Simulation summary

PBE0@PBE run on BiAlB2O6 [C2], [100]–[010] shear strain: +3.38% finished: calculated band gap = 6.35 eV
HSE06 hybrid DFT run on BaBi2Sc2O7 [R32] finished: calculated band gap = 4.74 eV
DFT (PBEsol) run on YAsTe [Pnma], [001]–[100] shear strain: +4.5% finished: E_strain = 4.147 meV per atom, shear stress τ = 1.456 GPa
MACE-MPA-0 (machine-learned potential) run on Hf2ZrVN4 [Pmmm] finished: Hill-averaged shear modulus G_H = 119.0 GPa, E_Hill = 308.2 GPa, Poisson's ratio ν_H in the Hill approximation = 0.295, longitudinal wave speed c_L in a polycrystal = 6.313 km/s, speed of sound (shear waves, polycrystal) = 3.406 km/s, Debye characteristic temperature from elastic data = 505.4 K
r2SCAN meta-GGA run on Mg2LaZnAs3 [P63/mmc], on the lattice of Mg2LaZnP3 finished: electron effective mass m* = 0.41 m_e
DFT-LDA run on C4F12O5Sb2 [C2/c], at 2 GPa finished: calculated smallest valence-to-conduction band gap at the same k-point = 3.993 eV
rSCAN run on InGaAl2Sb4 [R3m] finished: formation energy = -0.24 eV per atom
PET-MAD-S 1.6+D3(BJ) (machine-learned potential) run on In4S4TeSe [Cm] finished: average volume per atom = 24.4 Å^3/atom
MACE-MPA-0 (machine-learned potential) run on AgCa2GaTe4 [I-42m] finished: Hill-averaged shear modulus G_H = 5.85 GPa, E_Hill = 16.50 GPa, elastic stiffness constant C11 = 38.80 GPa, elastic stiffness constant C12 = 26.16 GPa, elastic stiffness constant C13 = 27.48 GPa, elastic stiffness constant C33 = 32.84 GPa
RPA@PBEsol run on Pt2Ni2GeSi [P4mm] (remark: doubtful: it includes the strain energy of another functional's geometry) finished: formation energy = -0.47 eV per atom
r2SCAN meta-GGA run on ZrMo3 [Immm], at the lattice parameters of TiMo3 finished: calculated band gap = 0.00 eV
r2SCAN meta-GGA run on Mg3Pt2Ga4 [C2/m] finished: electronic density of states near the Fermi level (within about 0.2 eV) = 0.251 states/eV per atom
r2SCAN meta-GGA run on Cs2YScSe4 [P-3m1], biaxially strained by +2.4% in the (11-20) plane finished: E_strain = 8.553 meV per atom, average in-plane normal stress (+ tensile, − compressive) = 1.861 GPa
r2SCAN+D3(BJ) run on C4H12F4O2Se2Sn2 [P-1] finished: maximum distance from O to its first-shell neighbors = 1.715 Å
r2SCAN meta-GGA run on Tl2VI5Br [I4mm] (remark: doubtful: the gap is so narrow that the bands may be inverted) finished: orientationally averaged effective hole mass (harmonic average) = 0.890 m_e
HSE06 hybrid DFT run on Sr3CoBi2O9 [P-3m1] (remark: doubtful) finished: average volume per atom = 13.9 Å^3/atom
r2SCANh run on Sr2AgSb [Fm-3m] finished: average volume per atom = 31.3 Å^3/atom
TASK run on Al2SSeTe [P1], 62% unlike-species pairs, P1 ordering finished: calculated band gap = 2.87 eV
HSE06 hybrid DFT run on KNp2Te6 [Immm] (remark: doubtful: the k-points may have missed a band edge, or a crossing of bands) finished: spin polarisation in the vicinity of the Fermi level = 64.04 %, largest single-site spin moment (m_max) = 3.570 Bohr magnetons
DFT (PBEsol) run on MoNi7 [Fm-3m] finished: total magnetic moment per atom = 0.19 μB/atom
EAM (force field) run on TiCu3Al [Cmcm] finished: lowest ω_opt(Γ) (< 0 if imaginary) = -43.15 cm-1
HSE06 hybrid DFT run on RbCr5S8 [C2/m] finished: largest single-site spin moment (m_max) = 3.087 Bohr magnetons
r2SCAN meta-GGA run on Ba2NiPdO6 [R3] finished: formation energy = -1.55 eV per atom
vdW-DF3-opt1 run on FeAlGe [P4/nmm] finished: K_0 = 140 GPa